Calculated properties

Calculations on rhombohedral Rb₄Ce₃DyS₈ [R3̄m, #166] with r²SCAN+rVV10 shifted to the HSE06 gap yield a long-wavelength limit of the optical refractive index n_∞ of 2.00, a high-frequency dielectric constant ε_∞ of 3.99, a refractive index at 589 nm of 2.05, a long-wavelength birefringence of 0.087, a birefringence Δn at 589 nm of 0.102 and an Abbe number V_d of 24.
Calculations on orthorhombic Mn₂PuO₆ [Pnnm, #58] with r²SCAN+U yield an E_above_hull of 233 meV/atom and a volumetric mass density of 6.74 g/cm^3.
Calculations on monoclinic Li₂MnNpCl₈ [P2/m, #10] with r²SCAN+U yield a mean Bader atomic volume of lithium of 3.9 Å^3, a mean Bader atomic volume of manganese of 11.6 Å^3, a mean Bader atomic volume of neptunium of 18.3 Å^3 and a mean Bader atomic volume of chlorine of 31.7 Å^3.
With HSE, we obtain for trigonal KPbYBr₆ [P3̄1c, #163] a calculated E_g^dir of 5.13 eV, a calculated electronic band gap E_g with SOC included of 4.16 eV and a calculated direct band gap with SOC of 4.18 eV.
With HSE, we obtain for rhombohedral YBi₂FeO₆ [R3, #146] a calculated energy gap of 3.60 eV.
Calculations on tetragonal CsRbCa₂As₂ [P4mm, #99] with r²SCAN yield a r2SCAN band gap without spin-orbit coupling of 1.85 eV.
Calculations on WMnIr2 [P4/mmm] with r²SCAN yield an imaginary part of the dielectric constant due to interband transitions at 0.5 eV of 28, an imaginary part of the dielectric constant due to interband transitions at 0.75 eV of 31, an imaginary part of the dielectric constant due to interband transitions at 1 eV of 29, an imaginary part of the dielectric constant due to interband transitions at 1.25 eV of 28, an imaginary part of the dielectric constant due to interband transitions at 1.5 eV of 29 and an imaginary part of the dielectric constant due to interband transitions at 2 eV of 40.
With r²SCAN, we obtain for tetragonal ScGa [I4₁/amd, #141] an orbital-resolved DOS at E_F for Sc 3d (eV⁻¹ per Sc atom) of 1.08, an orbital-resolved DOS at E_F for Ga 4s (eV⁻¹ per Ga atom) of 0.013 and an orbital-resolved DOS at E_F for Ga 4p (eV⁻¹ per Ga atom) of 0.29.